First-principles data

compound; symmetry; theory; CBM effective mass [m₀]
BaO6SbSrY; I-4; r²SCAN; 0.43
B2C8HgN8; P-3m1; r2SCAN+rVV10; 1.39